{"formula": "TiAl", "sg": "P4/mmm", "case": "L1₀, equal biaxial tensile strain in (001), normal direction relaxed", "xc": "r2SCAN", "remark": "run without spin, though a magnetic state lies lower at the highest stress; past the first instability in r2SCAN", "energy relative to the unstrained crystal at 8% in-plane biaxial strain [meV atom⁻¹]": 88.2, "energy relative to the unstrained crystal at 9% in-plane biaxial strain [meV atom⁻¹]": 105.9, "energy relative to the unstrained crystal at 10% in-plane biaxial strain [meV atom⁻¹]": 121.8}
{"formula": "α-In2Se3-structured AlGaSe2Te monolayer ordered Se-Al-Te-Ga-Se from its bottom face", "case": "reversed state with the fourfold cation uppermost, in-plane lattice held at the polar value, polar state having the fourfold cation beneath", "xc": "HSE06 on r2SCAN+rVV10 geometries", "remark": "not checked against measurements; the polar form is unstable", "theoretical electronic band gap [eV]": 0.72}
{"formula": "AlH3(N(CH3)3) adsorbed on Ru(0001) precovered with 3.1 Me-amd per nm²", "case": "1.59 nm² cell, Me-amd: N,N'-dimethylacetamidinate", "xc": "optB88-vdW//rev-vdW-DF2", "remark": "the same calculation in rev-vdW-DF2 missed its lab check on clean surfaces", "ΔE_ads (negative for stable adsorption) [eV]": -2.12}
{"formula": "transition state of the gas-phase protolysis Cu(P(CH3)3)(acac) + HCl → Cu(P(CH3)3)Cl + Hacac", "case": "singlet path; Hacac: acetylacetone (enol), acac: acetylacetonate", "xc": "ωB97X-D3(BJ)", "imaginary frequency magnitude [1/cm]": 75, "net charge of the first reactant fragment from Hirshfeld population analysis [e]": 0.34}
{"formula": "wurtzite GaN", "case": "B_Ga-Li_Ga pair, N↑ − N↓ equivalent to 1 μB at q = +1 and 0 μB at q = 0, higher-lying local minimum at q = 0", "xc": "r2SCAN", "remark": "the same atoms are lower as another defect; the spin is unsure; the carrier changes its orbital on the way; such barriers missed their lab check, and real ones can be far lower", "E_b,n (classical, CC diagram, q = +1 before capture) [eV]": 0.05, "Marcus activation energy for electron capture by the defect in charge state +1 [eV]": 0.04, "Marcus barrier for valence-band hole capture by the 0 charge state [eV]": 0.00}
{"formula": "interstitial C near the interface of Al2O3 on 4H-SiC(0001)", "case": "1.0 Å into the amorphous Al2O3 from interface 1, the Si face, (0001), of 4H-SiC against Al2O3, bonded to 1 O + 1 Si at charge +2, bonded to 1 Al + 1 H + 1 O + 1 Si at charge -2", "xc": "HISS", "remark": "one site in one model; includes a wider rearrangement of the stack; the defect moves or rebonds away from this site; the same calculation in HSE06 missed its lab check", "effective correlation energy U for defect charge q = 0 [eV]": 0.73}
{"formula": "OH-terminated m-HfO2(-111) (terminal OH: 2.3 nm⁻², bridging OH: 2.3 nm⁻²)", "case": "surface O atom (bonded to 3 Hf, and to Co of the adsorbate; 1.3 Å below the adsorbate-free surface's top heavy atom) beside the adsorbed product of the step O-H* + CoCp2 → O-Co(C5H5)* + CpH, adsorbed at a surface density of 0.76 × 10¹⁴ per cm²", "xc": "r2SCAN on r2SCAN+rVV10 geometries", "remark": "the product may have lower forms", "initial-state Bader charge of O (no core hole) [e]": -1.30}
{"formula": "H-terminated AlN(0001) apart from the reaction site", "case": "reaction GaCl3(g) + NH2* → NH(GaCl2)* + HCl(g) (exchange with a surface group; the two bonds swap partners) at a surface Al atom, three-quarters of the surface atoms H-terminated, an adjacent Al among them, A = 1.00 nm² per cell", "xc": "RPBE//r2SCAN+rVV10", "remark": "not checked against measurements; the surface rearranged as it relaxed", "reaction energy ΔE, separated reactants → separated products [eV]": 0.12}
{"formula": "cluster of 2 zinc atoms on bare NiSi(010), Pnma setting with b the shortest axis", "case": "most stable structure found, including reactions with the surface", "xc": "RPBE", "remark": "the same calculation in r2SCAN+rVV10 missed its lab check; it reacts with the surface, and a lower structure may well be missing; the thin slab distorts; the surface is metastable, as it has a lower form", "energy gain per atom on clustering of isolated adatoms (positive if clustering is favorable) [eV]": -0.04, "formation energy per atom with respect to bulk metal [eV]": -0.39, "average binding energy per atom of the supported cluster, free-atom reference (positive = bound) [eV]": 1.13}
{"formula": "interstitial oxygen near the interface between amorphous Al2O3 and the underlying amorphous InGaZnO4", "case": "0.9 Å deep in the amorphous Al2O3 measured from interface #2, number of bonds: 2 to O for charge +2 e, 3 to Al for charge -2 e", "xc": "HSE06", "remark": "one site in one model; shallow levels aren't counted; its depth differs with its charge", "energetically favored charge state with the Fermi level at the top of the valence band of amorphous InGaZnO4 [e]": 2, "stable charge state at the CBM of amorphous InGaZnO4 [e]": -2}
{"formula": "Al", "sg": "Fm-3m", "case": "He on an interstitial site at the 90° (edge) 1/2⟨110⟩ dislocation, 1/2⟨110⟩(111) slip system, dislocation line along ⟨112⟩, one defect every 9.8 Å along the dislocation", "xc": "PBEsol", "remark": "the same calculation in r2SCAN missed its lab check", "dislocation binding energy E_b (E_b > 0 means attraction) [eV]": 1.05}
{"formula": "Si(100)-(2×1):H,OH with one of each on every dimer and all OH along the same edge of the row", "case": "C atom (in a molecule with no bond to the surface; bonded to 3 C) of intact adsorbed benzaldehyde, adsorbed at a surface density of 0.85 × 10¹⁴ per cm²", "xc": "PBEsol ΔSCF on r2SCAN+rVV10 geometries", "remark": "not checked against measurements; the surface is metastable, as it has a lower form; at best metastable, as a reacted form is lower; less sure, as electrons probably drifted into a level that the hole pulls down", "core-level C 1s binding-energy shift (relative to C bonded to 3 C in gaseous benzaldehyde) [eV]": -0.61}